## Y2VO5 (P212121)
r2SCAN+U results
shear modulus: 67.0 GPa
modulus of elasticity in tension: 176 GPa
Poisson's coefficient ν: 0.31
density ρ: 5.03 g/cm³
bulk modulus B: 154 GPa
A^U: 0.41

## CsNpSnSe3 (P21/m)
r2SCAN+rVV10 results
effective mass of holes in the b direction: 0.31 m₀
hole effective mass at 15° from [101]: 27 m₀

## Y2PdAu3Ga4 (No. 115)
r²SCAN results
unscreened Drude ħω_p: 5.24 eV
minimum Drude plasma frequency over polarization directions: 4.53 eV
energy of the lowest plasmon mode: 13.32 eV
−ε1/ε2 at 633 nm: 0.43
solar absorptivity of the opaque material: 36 %
daylight transmittance of a 10 nm film: 34 %

## CaPb2CdTe4 (No. 10)
r2SCAN+rVV10 results
closest Cd–Te contact distance: 3.08 angstrom
closest Ca–Te contact distance: 3.14 angstrom
closest Pb–Te contact distance: 3.21 angstrom

## YTi2Sn (No. 63)
r²SCAN results
total spin moment M_spin with spin–orbit coupling (SOC): 0.36 μB per formula unit

## NaLi3(NH2)4 (I-4)
r²SCAN results
bulk modulus: 23 GPa

## MgFePt6 (No. 123)
r²SCAN results
stiffness matrix element C11: 308 GPa
stiffness matrix element C12: 181 GPa
stiffness matrix element C13: 184 GPa
stiffness matrix element C33: 314 GPa
stiffness matrix element C44: 115 GPa
stiffness matrix element C66: 112 GPa

## La2IrPt3As4 (No. 115), iridium-193 Mössbauer spectra
r²SCAN results
isomeric shift of iridium referred to Ir metal: -1.10 mm/s

## FeInO3 (R-3)
r2SCAN+U results
formation energy per atom: -1.77 eV/atom

## Cd2Sb2O7 (No. 227)
r²SCAN results
bulk modulus: 178 GPa

## TaMoC (No. 129)
r²SCAN results
ħω_p: 6.00 eV
root-mean-square Fermi velocity: 5.47 ×10⁵ m/s
ρ0λ product: 8.68 ×10⁻¹⁶ Ω m²
ħω_p,min: 5.70 eV
max. plasma freq.: 6.15 eV
ρ × λ (best axis): 8.43 ×10⁻¹⁶ Ω m²

## Na5AuSe12 (No. 4)
r2SCAN+rVV10 results
conduction-band density-of-states effective mass: 2.9 m₀
effective conduction band density of states (300 K): 1.2e+20 cm^-3
energy difference between the first and second conduction bands: 0.00 eV
mh: 2.1 m₀
hole density-of-states effective mass: 2.9 m₀
effective density of states in the valence band at 300 K: 1.2e+20 cm^-3

## Au2Al2Sn (P63/mmc)
r²SCAN results
remark: metallic, and in good metals electrons carry most of the heat
Pugh's ratio B/G: 2.86
longitudinal sound velocity: 4.01 km s⁻¹
shear sound velocity: 1.96 km s⁻¹
average sound speed v_avg: 2.20 km s⁻¹
Debye characteristic temperature: 242 K
minimum lattice thermal conductivity κ_min: 0.60 W/mK

## Cu5ZnO8 (No. 216)
HSE06 results
calculated minimum direct energy gap: 2.26 eV

## Fe3OF5 (No. 65)
r2SCAN+U results
magnetic moment: 0.00 μ_B/atom

## NpBPO (No. 26)
r²SCAN results
Np-6d N(EF) per eV per Np atom: 0.11
Np-5f N(EF) per eV per Np atom: 0.18
B-2p N(EF) per eV per B atom: 0.090
P-3p N(EF) per eV per P atom: 0.025
O-2p N(EF) per eV per O atom: 0.031

## Na2ZnSiTe4 (No. 121)
r2SCAN+rVV10 results
centroid of the occupied Te 5p PDOS (E_VBM = 0): -2.05 eV

## MgAg4Zn2Ga2 (No. 12)
r²SCAN results
bulk resistivity times mean free path along the axis where the product is largest: 15.1 ×10⁻¹⁶ Ω m²

## VFeCu (No. 63)
r²SCAN results
electric field gradient Vzz at V: 1.02 ×10²¹ V/m²
asymmetry parameter η of the V EFG tensor: 0.87
unsigned quadrupole coupling constant (QCC) of V: 1.28 MHz
highest zero-field quadrupole resonance frequency of the V nuclei: 0.252 MHz
electric field gradient Vzz at Fe: 0.42 ×10²¹ V/m²
asymmetry parameter η of the Fe EFG tensor: 0.12

## CuS3Br (No. 53)
r²SCAN results
first-neighbor distance r(S–S): 2.08 angstrom
closest Cu–S contact distance: 2.25 angstrom
closest Cu–Br contact distance: 2.49 angstrom

## YBiCl6 (C2)
r2SCAN+rVV10 results
CB effective mass mn* within the layers: 5.1 m₀
conduction-band density-of-states effective mass: 7.0 m₀
effective conduction band density of states (300 K): 4.7e+20 cm^-3
energy difference between the first and second conduction bands: 0.15 eV
mh: 3.4 m₀
in-plane hole effective mass: 3.7 m₀

## Zr3Cu2In3 (No. 189)
r²SCAN results
bulk resistivity times mean free path along the axis where the product is largest: 24.7 ×10⁻¹⁶ Ω m²

## C6H5IO (No. 19)
r2SCAN+rVV10 results
hull distance: 210 meV per atom
E_coh per atom: 4.90 eV/atom
density ρ: 2.34 g/cm³
formation energy E_f calculated with spin–orbit coupling (SOC): -0.114 eV/atom

## ScPt4 (Imma)
r²SCAN results
interband ε2 at 0.5 eV: 65
interband ε2 at 0.75 eV: 64
interband ε2 at 1 eV: 50
interband ε2 at 1.25 eV: 40
interband ε2 at 1.5 eV: 36
interband ε2 at 2 eV: 28